Relaxed structures from a DFT study of In on Hf's site near the interface of amorphous HfO2 on amorphous InGa3Zn2O8

They can include metastable forms and reference structures, such as a clean host or a free molecule. Learned potentials proposed many of the starting structures, and made any amorphous part.

A periodic cell (Ga30Hf39In11O160Zn20, net moment 1 μB), relaxed in HSE06:
260
Lattice="11 0 0 0 11 0 0 0 25.96" pbc="T T T"
O 6.255 8.409 0.016
Ga 0.857 4.855 0.171
O 0.632 1.348 0.4
Ga 1.794 9.373 0.565
O 4.501 5.756 0.739
O 4.281 10.996 0.668
O 10.266 5.856 0.939
O 0.462 8.12 0.856
O 3.426 8.467 0.911
Zn 4.763 1.897 0.993
In 9.75 2.446 1.106
O 7.714 9.97 1.294
Zn 7.292 0.855 1.685
O 1.816 5.526 1.654
O 7.176 5.857 1.706
Zn 7.07 7.974 1.775
In 9.783 9.804 1.824
O 1.048 10.384 1.96
Ga 1.405 1.3 2.143
O 6.219 2.628 2.142
Zn 5.697 4.583 2.077
Ga 4.493 9.782 2.091
O 3.152 2.037 2.19
Ga 0.503 6.785 2.258
O 0.593 3.037 2.397
In 3.46 6.773 2.445
O 9.002 7.791 2.354
O 9.354 0.857 2.467
Ga 8.889 5.629 2.53
O 8.913 3.738 2.559
Zn 2.607 3.854 2.696
O 5.215 8.088 2.856
O 5.772 0.059 2.969
O 1.718 7.858 3.139
O 4.215 4.918 3.366
O 10.589 5.809 3.544
O 3.348 10.174 3.485
Zn 7.551 2.876 3.613
Zn 4.048 1.019 3.708
Ga 1.515 9.663 3.728
Ga 0.145 4.081 3.879
O 10.285 9.645 3.979
O 1.17 0.764 4.086
O 8.187 6.062 4.295
In 10.084 0.792 4.494
In 9.039 7.969 4.498
Ga 6.744 10.662 4.45
O 1.878 4.294 4.564
Ga 5.436 7.889 4.704
O 7.086 8.9 4.69
O 8.015 0.989 4.912
O 3.474 6.913 4.872
O 10.249 2.967 5.033
O 6.602 3.578 5.089
Ga 3.443 5.07 5.148
O 3.673 1.989 5.27
Ga 7.216 5.204 5.545
O 1.606 9.306 5.58
O 5.899 6.451 5.708
O 5.854 0.267 5.944
In 1.897 1.281 6.016
Ga 2.759 8.036 6.113
Zn 5.054 2.935 6.16
O 4.568 8.708 6.324
O 9.716 7.913 6.463
O 10.803 0.334 6.551
Ga 7.424 1.148 6.725
Zn 0.015 9.326 6.685
Ga 10.437 3.417 6.795
O 4.058 4.558 6.825
Ga 4.74 10.4 7.084
O 1.031 2.65 7.331
O 7.963 5.186 7.25
O 10.551 5.164 7.277
O 3.035 0.035 7.371
Zn 5.638 7.235 7.403
O 9.065 2.354 7.55
O 6.302 2.345 7.565
Ga 9.139 6.6 7.616
O 2.059 7.419 7.693
O 8.286 10.786 7.709
Ga 9.88 0.68 8.15
O 7.396 7.618 8.23
Zn 0.951 5.886 8.252
O 0.468 9.769 8.638
O 5.781 10.377 8.578
In 7.673 3.637 8.676
Ga 4.198 4.692 8.756
Ga 7.449 9.421 8.755
O 4.543 6.691 8.891
Ga 2.224 10.364 8.885
Zn 1.778 2.657 9.032
Zn 5.457 1.611 9.186
O 3.765 2.903 9.152
O 10.191 6.885 9.238
Ga 2.86 7.415 9.427
O 5.996 4.678 9.521
O 2.385 5.468 9.573
O 3.463 9.198 9.583
O 1.95 0.786 9.969
O 9.92 0.988 9.97
Ga 10.761 8.674 9.975
O 8.976 9.318 9.969
O 7.177 2.095 10.094
In 6.346 6.654 10.167
O 8.795 4.27 10.409
O 6.443 8.829 10.436
O 1.37 7.805 10.601
Ga 4.896 9.911 10.628
O 4.808 0.723 10.726
Ga 9.573 5.894 10.732
O 1.16 3.161 10.786
Ga 8.345 0.99 10.983
Zn 0.465 0.404 11.093
In 3.295 2.002 11.23
O 8.171 6.942 11.273
Ga 1.872 4.843 11.364
Ga 8.005 8.907 11.525
Zn 7.327 3.51 11.615
O 3.535 4.024 11.706
O 10.996 5.303 11.708
O 0.041 9.551 11.805
O 5.142 6.635 11.864
In 10.38 3.122 12.135
O 7.803 10.66 12.125
O 8.488 2.14 12.436
O 4.63 9.414 12.367
Ga 4.753 5.026 12.542
Ga 1.154 8.026 12.486
O 0.064 1.226 12.796
O 2.122 6.281 12.816
O 2.891 0.937 12.946
O 6.246 4.094 13.007
Zn 5.67 8.018 13.145
O 7.688 8.088 13.23
O 1.23 3.618 13.441
O 10.641 7.385 13.419
Zn 10.33 10.432 13.427
Zn 3.535 10.207 13.631
O 9.684 4.261 13.817
Hf 0.3 5.476 13.895
O 2.165 8.602 14.005
In 7.379 0.812 14.097
Hf 1.601 1.809 14.18
O 4.304 5.23 14.373
O 5.701 2.014 14.746
Hf 3.2 6.921 14.717
Zn 9.155 7.523 14.667
O 8.953 10.619 14.735
O 4.974 7.896 14.933
O 0.545 10.779 15.021
Hf 5.72 3.991 15.079
O 6.008 10.553 15.317
O 8.558 2.195 15.394
O 1.694 5.686 15.389
O 3.06 2.444 15.53
O 3.243 10.602 15.51
O 7.298 5.058 15.639
O 10.12 5.953 15.635
Hf 9.112 4.099 15.821
O 0.471 2.1 15.852
Hf 9.924 0.829 16.102
Hf 4.603 0.951 16.139
O 7.99 7.979 16.085
Hf 1.574 9.47 16.159
Hf 6.157 8.859 16.451
O 2.741 7.713 16.588
O 10.994 8.104 16.698
O 5.4 3.942 17.071
O 10.958 4.101 17.051
Hf 0.683 6.189 17.098
Hf 1.837 2.971 17.18
O 10.089 10.373 17.518
O 5.943 1.191 17.642
O 5.482 7.16 17.558
O 8.444 4.266 17.746
Hf 6.831 5.58 17.832
Hf 9.13 8.498 17.756
O 9.532 1.817 17.912
O 3.489 1.856 17.92
O 4.914 9.696 17.93
O 7.462 9.655 17.936
O 2.113 10.122 17.896
O 2.17 4.826 18.025
Hf 3.69 8.054 18.447
O 1.049 1.801 18.632
O 8.238 6.837 18.659
Hf 5.265 2.813 18.829
Hf 10.061 3.629 18.907
O 10.754 5.75 18.918
O 1.661 7.498 18.978
Hf 6.399 10.926 19.235
Hf 10.071 0.417 19.266
Hf 2.66 0.495 19.34
O 6.089 4.723 19.465
O 10.137 8.418 19.547
O 3.836 6.427 19.68
O 6.904 2.073 19.823
Hf 1.776 5.611 19.933
O 4.62 0.921 20.011
O 3.25 9.398 20.092
O 8.355 10.792 20.119
O 0.773 10.771 20.196
O 0.722 3.903 20.349
O 8.867 4.516 20.286
Hf 9.457 6.494 20.444
O 9.862 2.071 20.477
O 4.174 3.432 20.451
Hf 0.967 8.759 20.509
O 6.13 9.737 20.937
O 2.363 1.586 21.16
Hf 4.73 5.312 21.2
Hf 7.588 3.268 21.283
O 0.406 6.788 21.271
O 8.049 7.678 21.319
Hf 0.561 2.281 21.531
O 2.652 5.593 21.758
Hf 8.094 9.621 21.804
Hf 4.364 9.044 21.873
O 10.257 9.458 21.934
Hf 4.206 2.001 22.013
O 6.627 4.91 22.003
O 5.277 7.179 22.017
O 2.275 8.437 22.147
O 6.216 2.154 22.521
O 9.127 5.728 22.5
O 4.234 10.959 22.538
O 8.686 2.807 22.927
O 4.229 3.969 22.912
Hf 7.223 6.684 22.951
O 0.476 3.457 23.135
Hf 1.625 6.769 23.078
O 0.418 0.931 23.245
O 7.149 8.723 23.467
O 8.658 10.746 23.485
Hf 10.649 10.148 23.734
Hf 9.668 4.351 23.843
O 3.166 1.709 24.033
O 0.34 8.212 23.982
O 4.253 8.923 24.02
Hf 7.096 2.228 24.413
O 3.087 6.36 24.417
O 0.295 5.793 24.505
O 5.774 5.975 24.473
Hf 3.925 10.861 24.569
O 6.082 0.325 24.712
Hf 1.269 2.17 24.676
Hf 4.13 4.49 24.787
O 8.432 6.689 24.75
O 8.019 3.98 25.009
O 1.925 10.313 24.975
Hf 7.488 9.94 25.129
O 5.415 3.024 25.415
Hf 10.181 7.364 25.39
Hf 4.615 7.461 25.361
O 10.664 3.5 25.53
O 2.319 3.824 25.471
O 9.594 9.425 25.49
Zn 7.215 5.52 25.799
O 8.218 1.352 25.897

A periodic cell (Ga30Hf39In11O160Zn20, net moment 1 μB), relaxed in HSE06:
260
Lattice="11 0 0 0 11 0 0 0 25.96" pbc="T T T"
O 6.279 8.351 0.008
Ga 0.84 4.814 0.206
O 0.612 1.318 0.391
Ga 1.799 9.32 0.561
O 4.494 5.724 0.738
O 4.274 10.978 0.664
O 0.555 7.991 0.786
O 3.45 8.444 0.915
Zn 4.736 1.884 0.993
O 10.243 5.806 0.963
In 9.704 2.428 1.091
O 7.67 9.954 1.312
Zn 7.248 0.845 1.685
O 1.814 5.496 1.676
O 7.176 5.852 1.702
Zn 7.08 7.955 1.788
In 9.759 9.824 1.818
O 1.01 10.34 1.924
Ga 1.387 1.289 2.126
O 6.198 2.618 2.136
Zn 5.697 4.577 2.104
Ga 4.496 9.772 2.093
O 3.138 2.027 2.189
Ga 0.494 6.762 2.263
O 9.054 7.807 2.311
O 0.578 3.033 2.374
O 9.332 0.851 2.455
Ga 8.889 5.589 2.518
In 3.451 6.779 2.452
O 8.877 3.707 2.556
Zn 2.624 3.847 2.703
O 5.226 8.087 2.859
O 5.753 0.06 2.989
O 1.693 7.847 3.148
O 4.215 4.944 3.377
O 3.32 10.164 3.452
Zn 7.53 2.842 3.626
O 10.576 5.791 3.553
Zn 4.019 1.002 3.713
Ga 1.484 9.657 3.712
Ga 0.17 4.074 3.87
O 1.169 0.762 4.048
O 10.304 9.656 3.966
O 8.157 6.106 4.239
In 10.091 0.812 4.473
In 9.077 7.974 4.472
Ga 6.762 10.679 4.455
O 1.893 4.303 4.558
Ga 5.47 7.912 4.703
O 7.125 8.919 4.666
O 8.023 1.034 4.884
O 3.476 6.959 4.881
O 10.272 2.973 5.027
O 6.553 3.623 5.046
Ga 3.433 5.121 5.152
O 3.661 1.931 5.304
Ga 7.212 5.233 5.498
O 1.653 9.374 5.579
O 5.907 6.481 5.723
O 5.905 0.289 5.959
In 1.896 1.178 6.033
Zn 5.021 2.96 6.145
Ga 2.815 8.111 6.128
O 4.624 8.752 6.315
O 9.784 7.916 6.427
O 10.828 0.311 6.501
Ga 7.468 1.195 6.722
Zn 0.076 9.316 6.715
Ga 10.476 3.447 6.783
O 4.04 4.597 6.82
Ga 4.81 10.428 7.111
O 8.035 5.214 7.159
O 1.012 2.573 7.341
O 10.63 5.183 7.278
O 3.097 0.009 7.431
Zn 5.703 7.283 7.419
O 6.313 2.395 7.52
O 9.076 2.38 7.499
Ga 9.189 6.624 7.592
O 2.125 7.532 7.73
O 8.331 10.827 7.7
Ga 9.942 0.729 8.089
O 7.473 7.644 8.212
Zn 0.99 5.993 8.26
In 7.671 3.725 8.608
O 0.568 9.803 8.645
O 5.843 10.372 8.604
Ga 4.208 4.781 8.746
Ga 7.52 9.445 8.761
O 4.59 6.796 8.909
Zn 1.813 2.684 9.007
Ga 2.318 10.396 8.981
O 3.788 2.978 9.127
Zn 5.501 1.721 9.166
O 10.28 6.944 9.19
O 5.993 4.763 9.45
Ga 2.922 7.501 9.473
O 2.435 5.568 9.581
O 3.516 9.268 9.837
O 10.046 1.028 9.888
O 2.004 0.852 10
O 7.212 2.224 10.045
Ga 10.796 8.732 9.959
O 9.024 9.339 9.954
In 6.427 6.68 10.185
O 8.755 4.447 10.254
O 6.486 8.822 10.451
O 1.386 7.866 10.634
O 4.854 0.812 10.679
Ga 9.628 5.965 10.686
Ga 5.069 10.019 10.69
Ga 8.454 1.148 10.846
O 1.306 3.246 10.79
Zn 0.518 0.429 11.107
In 3.367 2.124 11.19
O 8.247 6.987 11.272
Ga 1.96 4.957 11.375
Ga 8.067 8.914 11.544
Zn 7.505 3.613 11.627
O 3.643 4.152 11.668
O 0.023 5.332 11.709
O 0.005 9.617 11.817
O 7.759 10.8 11.839
O 5.243 6.727 11.938
In 10.621 3.147 12.149
O 8.803 2.307 12.207
Ga 1.141 8.131 12.501
Ga 4.885 5.077 12.559
O 5.127 9.839 12.618
O 2.141 6.344 12.826
O 3.062 1.055 12.919
O 0.288 1.22 12.873
O 6.324 4.057 13.016
Zn 5.855 8.052 13.228
O 10.668 7.446 13.444
O 7.711 8.674 13.352
Zn 10.195 10.62 13.377
O 1.343 3.708 13.459
Zn 3.551 10.259 13.612
In 6.821 -0.001 13.745
O 9.777 4.23 13.889
Hf 0.309 5.549 13.905
O 2.289 8.673 13.935
Hf 1.818 1.922 14.185
O 4.33 5.178 14.369
O 8.721 0.147 14.544
Zn 9.063 7.793 14.495
O 5.685 1.859 14.718
Hf 3.237 6.888 14.681
O 5.002 7.812 14.935
Hf 5.689 3.849 15.064
O 0.114 10.363 15.106
O 1.701 5.72 15.388
O 5.736 10.38 15.436
O 2.956 10.9 15.393
O 3.173 2.648 15.567
O 7.191 5.083 15.646
O 10.14 6.077 15.646
O 8.516 2.341 15.683
O 0.617 1.831 15.836
Hf 9.09 4.358 15.803
Hf 9.869 0.782 16.091
O 7.999 8.012 16.07
Hf 1.54 9.456 16.127
Hf 4.553 0.966 16.158
O 2.739 7.724 16.563
Hf 6.112 8.716 16.552
O 0.022 8.11 16.833
O 10.951 4.044 16.962
O 5.436 3.799 17.078
Hf 0.712 6.208 17.119
Hf 1.81 2.948 17.192
O 9.873 10.357 17.538
O 5.414 7.041 17.568
O 5.875 1.082 17.677
O 8.429 4.229 17.717
Hf 6.765 5.474 17.85
Hf 9.106 8.424 17.772
O 3.429 1.804 17.923
O 9.505 1.793 17.902
O 2.053 10.157 17.856
O 2.145 4.791 18.046
O 7.379 9.521 18.025
O 4.858 9.573 18.024
Hf 3.626 7.98 18.477
O 8.18 6.757 18.641
O 0.989 1.835 18.675
Hf 5.218 2.727 18.864
Hf 10.054 3.583 18.871
O 10.718 5.693 18.88
O 1.619 7.438 18.978
Hf 9.988 0.384 19.278
Hf 6.333 10.83 19.273
Hf 2.58 0.462 19.352
O 6.026 4.635 19.485
O 10.092 8.348 19.571
O 3.794 6.375 19.718
O 6.856 1.996 19.839
O 4.547 0.863 20.028
Hf 1.735 5.559 19.963
O 3.149 9.347 20.103
O 8.299 10.74 20.148
O 8.815 4.452 20.228
O 0.699 10.721 20.163
O 0.653 3.883 20.373
Hf 9.418 6.423 20.427
O 9.784 2.041 20.487
O 4.103 3.376 20.463
Hf 0.916 8.713 20.532
O 6.085 9.68 20.997
O 2.287 1.548 21.183
Hf 4.695 5.245 21.227
Hf 7.582 3.201 21.278
O 0.375 6.732 21.266
O 8.016 7.62 21.306
Hf 0.488 2.259 21.55
O 2.61 5.534 21.784
Hf 8.075 9.556 21.826
Hf 4.303 8.984 21.89
O 10.239 9.425 21.939
Hf 4.151 1.95 22.023
O 6.604 4.846 22
O 5.247 7.123 22.032
O 2.227 8.383 22.174
O 9.103 5.648 22.437
O 6.173 2.104 22.512
O 4.158 10.906 22.535
O 4.201 3.927 22.923
Hf 7.21 6.616 22.936
O 8.642 2.787 22.956
O 0.418 3.437 23.148
Hf 1.587 6.709 23.101
O 0.38 0.898 23.256
O 7.206 8.635 23.51
O 8.646 10.698 23.499
Hf 10.631 10.106 23.748
Hf 9.603 4.361 23.892
O 3.129 1.671 24.037
O 0.27 8.153 23.965
O 4.255 8.884 24.022
Hf 7.061 2.172 24.402
O 3.078 6.333 24.419
O 0.281 5.752 24.533
O 5.77 5.925 24.472
Hf 3.891 10.823 24.568
O 6.048 0.269 24.681
Hf 1.23 2.157 24.671
O 8.485 6.474 24.703
Hf 4.107 4.457 24.799
O 1.903 10.247 24.962
O 7.994 3.882 25.081
Hf 7.471 9.922 25.15
O 5.382 2.976 25.403
Hf 10.159 7.323 25.414
Hf 4.624 7.421 25.362
O 10.64 3.472 25.539
O 2.298 3.793 25.481
O 9.583 9.377 25.526
Zn 7.18 5.45 25.809
O 8.181 1.261 25.881

A periodic cell (Ga30Hf40In10O160Zn20), relaxed in r2SCAN:
260
Lattice="11 0 0 0 11 0 0 0 25.96" pbc="T T T"
O 0.65 1.273 0.339
Ga 0.855 4.735 0.255
Ga 1.831 9.268 0.54
O 4.525 5.653 0.704
O 4.302 10.951 0.659
O 0.619 7.904 0.753
O 3.494 8.402 0.888
Zn 4.771 1.85 1.012
O 10.268 5.734 0.964
In 9.677 2.417 1.071
O 7.646 9.907 1.311
Zn 7.258 0.803 1.731
O 1.853 5.463 1.698
O 7.193 5.829 1.691
Zn 7.09 7.923 1.792
In 9.765 9.792 1.797
O 1.027 10.303 1.878
Ga 1.401 1.275 2.083
O 6.21 2.609 2.14
Zn 5.719 4.559 2.1
Ga 4.522 9.765 2.111
O 3.161 2.013 2.191
O 0.58 3.039 2.305
Ga 0.51 6.731 2.27
O 9.073 7.747 2.282
O 9.3 0.828 2.427
Ga 8.891 5.556 2.545
In 3.468 6.779 2.456
O 8.865 3.673 2.578
Zn 2.695 3.833 2.717
O 5.255 8.076 2.85
O 5.759 0.062 3.044
O 1.693 7.833 3.158
O 4.26 4.964 3.395
O 3.315 10.145 3.449
O 10.586 5.769 3.566
Zn 4.008 0.989 3.742
Zn 7.502 2.837 3.667
Ga 1.461 9.648 3.694
Ga 0.215 4.052 3.845
O 10.326 9.627 3.922
O 1.152 0.764 3.983
O 8.147 6.07 4.268
In 10.062 0.809 4.433
In 9.074 7.959 4.463
Ga 6.764 10.709 4.538
O 1.937 4.27 4.559
Ga 5.471 7.935 4.713
O 7.129 8.931 4.702
O 8.022 1.072 4.948
O 3.465 6.998 4.916
O 10.325 2.975 5.03
O 6.554 3.579 5.14
Ga 3.458 5.15 5.169
O 3.658 1.86 5.374
Ga 7.195 5.218 5.554
O 1.644 9.452 5.591
O 5.879 6.477 5.73
In 1.839 1.082 6.011
O 5.974 0.303 6.096
Zn 4.992 2.938 6.222
Ga 2.805 8.174 6.157
O 4.62 8.816 6.348
O 10.704 0.251 6.427
O 9.738 7.958 6.444
Zn 0.051 9.318 6.743
Ga 7.494 1.313 6.823
Ga 10.444 3.533 6.766
O 4.005 4.591 6.852
Ga 4.755 10.505 7.166
O 7.976 5.261 7.259
O 10.626 5.251 7.286
Zn 5.648 7.316 7.404
O 3.03 0.035 7.495
O 0.757 2.342 7.505
O 9.035 2.492 7.502
Ga 9.129 6.688 7.613
O 6.271 2.451 7.67
O 2.076 7.669 7.788
O 8.276 0.101 8.126
Ga 10.199 0.983 8.063
O 7.387 7.733 8.244
Zn 0.962 6.095 8.263
In 7.67 3.748 8.742
O 0.462 9.913 8.677
O 5.703 10.508 8.748
Ga 4.187 4.803 8.76
Ga 7.365 9.502 8.779
O 4.551 6.83 8.908
Zn 1.853 2.674 8.999
Ga 2.242 10.406 9.032
O 3.754 3.018 9.198
O 10.167 7.028 9.228
Zn 5.414 1.816 9.312
Ga 2.887 7.561 9.542
O 5.964 4.753 9.572
O 2.404 5.648 9.582
O 10.13 1.21 9.917
O 3.462 9.329 9.945
Ga 10.72 8.812 10.002
O 8.905 9.508 10.036
O 2.007 0.874 10.071
O 7.322 2.098 10.194
In 6.3 6.738 10.213
Ga 8.428 0.61 10.27
O 8.855 4.264 10.505
O 6.391 8.929 10.548
O 1.226 3.312 10.726
Ga 9.527 5.998 10.706
O 1.312 7.975 10.677
Ga 4.969 10.158 10.73
O 4.849 0.984 10.947
Zn 0.559 0.449 11.227
Ga 1.87 5.035 11.316
O 8.136 7.006 11.282
In 3.188 2.146 11.409
O 0.023 5.488 11.621
Ga 7.967 8.892 11.611
Zn 7.34 3.246 11.757
In 10.374 3.284 11.79
O 3.474 4.182 11.764
O 5.014 6.876 11.914
O 10.865 9.684 11.888
O 7.902 10.883 11.951
Ga 4.726 5.202 12.533
Ga 1.001 8.191 12.56
O 10.629 1.387 12.657
O 5.048 10.044 12.734
O 6.154 4.141 12.85
O 2.049 6.411 12.842
O 2.365 0.936 12.952
Zn 9.618 10.794 13.104
Zn 5.644 8.153 13.23
O 7.705 1.985 13.381
O 1.023 3.659 13.401
O 7.513 8.703 13.396
O 9.456 4.414 13.493
O 10.506 7.469 13.491
Hf 6.602 0.193 13.748
Zn 3.323 10.367 13.681
Hf 0.202 5.531 13.815
O 2.121 8.73 14.011
Hf 1.076 1.863 14.242
O 5.19 1.677 14.36
O 4.31 5.235 14.38
Zn 8.873 7.72 14.467
O 7.557 2.643 14.676
Hf 3.153 6.917 14.691
O 8.48 10.82 14.717
Hf 5.672 3.732 14.862
O 4.904 7.934 14.971
O 10.22 2.311 15.23
O 0.382 10.987 15.211
O 1.659 5.668 15.299
Hf 9.042 4.005 15.497
O 5.876 10.481 15.471
O 7.065 4.939 15.644
O 10.123 5.725 15.601
O 3.138 10.606 15.622
O 2.403 2.306 15.679
Hf 9.64 0.623 16.096
O 7.936 7.729 16.143
Hf 4.502 0.996 16.189
Hf 1.47 9.505 16.233
Hf 6.129 8.735 16.54
O 4.966 3.135 16.647
O 2.65 7.681 16.585
O 10.956 7.973 16.654
O 0.163 3.869 17.045
Hf 0.707 6.08 17.029
Hf 1.935 2.986 17.469
O 8.568 4.213 17.482
O 5.428 7.045 17.509
O 10.242 10.241 17.498
Hf 6.989 5.633 17.626
O 5.936 0.98 17.651
Hf 9.197 8.384 17.749
O 9.319 1.646 17.846
O 7.56 9.627 17.858
O 3.441 1.655 18.041
O 2.296 4.911 18.026
O 2.135 9.958 17.983
O 4.984 9.508 18.111
Hf 3.638 7.959 18.456
O 0.888 1.621 18.57
Hf 5.305 2.659 18.749
O 8.263 6.779 18.661
Hf 10.018 3.494 18.75
O 10.74 5.656 18.832
O 6.052 4.537 18.906
O 1.635 7.45 19.033
Hf 10.105 0.327 19.239
Hf 6.44 10.802 19.28
Hf 2.688 0.315 19.444
O 10.136 8.341 19.55
O 3.831 6.378 19.748
O 6.944 1.959 19.797
Hf 1.742 5.569 19.938
O 4.662 0.801 20.066
O 8.8 4.402 20.097
O 8.401 10.675 20.136
O 0.761 3.777 20.174
O 3.234 9.323 20.155
O 0.767 10.697 20.26
O 9.815 2.008 20.444
O 4.297 3.36 20.415
Hf 9.455 6.344 20.404
Hf 0.941 8.674 20.578
O 6.167 9.629 21.004
O 2.369 1.581 21.117
Hf 7.679 3.12 21.263
Hf 4.649 5.224 21.259
O 0.374 6.669 21.275
O 8.078 7.56 21.288
Hf 0.538 2.235 21.496
O 6.619 4.803 21.784
O 2.595 5.44 21.773
Hf 8.149 9.498 21.828
Hf 4.373 8.94 21.901
Hf 4.24 1.915 21.996
O 10.298 9.348 21.96
O 5.292 7.071 22.055
O 2.276 8.302 22.184
O 9.1 5.505 22.358
O 6.241 2.057 22.487
O 4.186 10.87 22.52
O 4.239 3.889 22.913
Hf 7.243 6.54 22.892
O 8.69 2.723 22.974
O 0.453 3.423 23.075
Hf 1.606 6.637 23.121
O 0.43 0.856 23.197
O 7.285 8.548 23.502
O 8.698 10.652 23.495
Hf 10.693 10.064 23.764
Hf 9.62 4.328 23.906
O 3.167 1.639 24.015
O 0.297 8.091 23.971
O 4.305 8.847 24.024
Hf 7.101 2.097 24.402
O 5.829 5.841 24.435
O 3.131 6.277 24.383
O 0.307 5.689 24.54
O 6.068 0.197 24.637
Hf 1.259 2.122 24.627
O 8.553 6.334 24.64
Hf 3.915 10.789 24.562
Hf 4.141 4.387 24.818
O 1.914 10.186 24.919
O 8.03 3.797 25.125
Hf 7.499 9.872 25.147
Hf 4.672 7.361 25.346
O 5.416 2.897 25.381
Hf 10.181 7.263 25.423
O 10.667 3.407 25.501
O 2.32 3.75 25.477
O 9.611 9.321 25.53
Zn 7.21 5.392 25.808
O 8.19 1.161 25.869
O 6.348 8.257 25.926
